We ran PBEsol on rhombohedral ordered AlP₀.₃₇₅As₀.₆₂₅ (R3m) ((0001)-plane biaxial strain: +1%) and found that its lattice constant a is 4.000 Å, its lattice parameter c is 77.20 Å, its volumetric mass density is 3.182 g cm⁻³, its average nearest-neighbor distance is 2.419 Å, its shortest As nearest-neighbour distance is 2.454 Å and its longest As–X distance (X = first-shell neighbor) is 2.460 Å.
We ran PBE+U on hexagonal Gd₅Si₃C (P6₃/mcm) and found that its magnetic moment per atom is 4.04 μB/atom.
We ran HSE06 on tetragonal Sr₂TiSnO₆ (P4/mmm) (8 GPa) and found that its theoretical smallest direct gap is 4.801 eV.
We ran PBEsol on tetragonal PbZrO₂Se (P4/mmm) and found that its volumetric mass density is 7.323 g cm⁻³, its average nearest-neighbor distance is 2.369 Å, its lattice constant a is 4.137 Å, its lattice parameter c is 5.424 Å and its avg. NN distance at the Pb site (4 neighbors) is 2.925 Å.
When tetragonal MgSnO₂ (P4/nmm) is calculated with PBEsol (remark: doubtful: it includes the strain energy of another functional's geometry), the energy per atom referenced to the Imma atomic arrangement is -35.64 meV per atom.
We ran PET-OMat-S (machine-learned potential) on tetragonal MnCo₄Ni₃ (P4̄m2) (+1.6% biaxial strain in (100), no Poisson relaxation) and found that its elastic strain energy is 6.317 meV per atom and its mean in-plane normal stress in the tension-positive convention is 5.674 GPa.
We ran GFN1-xTB (tight binding) on rhombohedral Ge₂C₃ (R3m) and found that its density of states within about 0.2 eV of the Fermi energy is 0.133 states/eV per atom.
We ran PBEsol on Nb3Sn (Pm-3m) (remark: doubtful) and found that its average Fermi velocity is 3.106 10⁵ m/s.
When RhCuAl3 (P-3m1) is calculated with PBEsol (remark: doubtful: it includes the strain energy of another functional's geometry), the formation energy is -0.58 eV/atom.
When rhombohedral CuSbS₂ (R3m) is calculated with LDA, the density of states within about 0.2 eV of the Fermi energy is 0.527 states/eV per atom and the average Fermi velocity is 5.088 10⁵ m/s.
When monoclinic Fe₂Ta₄S₅Se₅ (Cm) (alternating spin-up and spin-down (001) planes) is calculated with LDA, the magnetic moment per atom is 0.00 μB/atom.
When orthorhombic CSi₃ (Fmm2) is calculated with PET-OMat-S (machine-learned potential), the arithmetic mean of the Voigt and Reuss shear moduli is 55.02 GPa and the Hill Young's modulus EH is 143.0 GPa.
When rhombohedral ordered Cd₀.₅Zn₀.₅Se (R3m) ((0001)-plane biaxial strain: +3%) is calculated with PET-OMAD-S+D3(BJ) (machine-learned potential), the mean atomic volume is 25.3 Å^3/atom.
When rhombohedral ordered Ti₀.₅Zr₀.₅O₂ (R3̄m) (3 GPa) is calculated with PBEsol, the dilatation ΔV/V is -1.115 %.
When cubic AgSn₃ (Pm3̄m) (+1.5% shear deformation between [001] and [110]) is calculated with PBE, the average nearest-neighbor distance is 3.285 Å, the shortest Sn nearest-neighbour distance is 3.285 Å and the longest Sn–X distance (X = first-shell neighbor) is 3.320 Å.
We ran PBEsol on VW2N3 (P-6m2) and found that its formation energy is -0.68 eV/atom.